DFT results

BAs (boron arsenide) in F4̄3m, No. 216, In on B's site at the B core of the 90° Shockley partial, Burgers vector 1/6⟨112⟩, line along ⟨110⟩, glide plane (111), core structure: glide set, with the double-period reconstruction, one defect per 13.5 Å of line by r2SCAN meta-GGA => distance from In to its nearest atom (in the bulk, charge 0) 2.41 Å, Löwdin charge of In (in the bulk, charge 0) 0.17 e, relaxation volume (in the bulk, charge 0) 24.1 Å³
AlAs in F-43m, In on Al's site at the Al core of the 90° Shockley partial, Burgers vector 1/6⟨112⟩, line along ⟨110⟩, glide plane (111), core structure: glide set, with the double-period reconstruction, one defect per 16.1 Å of line by r2SCAN meta-GGA => distance from In to its nearest atom (in the bulk, charge 0) 2.60 Å, Löwdin charge of In (in the bulk, charge 0) 0.29 e, relaxation volume (in the bulk, charge 0) 9.7 Å³